Computed values

With r²SCAN+U, we obtain for the (110) facet of orthorhombic V₄BaO₁₁ in No. 36 a surface energy σ of 0.12 J/m^2.
Calculations on K2NaSbSeS3 in P21 with r²SCAN yield a r2SCAN-calculated ε_inf of 4.12.
With Boltzmann equation in the hybrid HSE06, we obtain for tetragonal Be₃Li₃As₂P in No. 129 (temperature: 300) an orientationally averaged κph at T = 300 K from the BTE with HSE06 force constants of 7.00 W/m-K, a LTC in the most thermally resistive direction at 300 K from the phonon Boltzmann equation at the HSE06 level of 2.32 W/m-K, an anisotropy factor κ_lat(max)/κ_lat(min) at T = 300 K from the BTE with the HSE06 hybrid functional of 4.03, a mean relative phonon linewidth at 300 K (BTE, HSE06) of 2.67 % and a κC/(κP + κC) at 300 K (phonon BTE, HSE06) of 4.84 %.
Calculations on tetragonal Zn₂BeVNb₄ in No. 140 with r²SCAN yield an average volume per atom of 15.4 Å3/atom.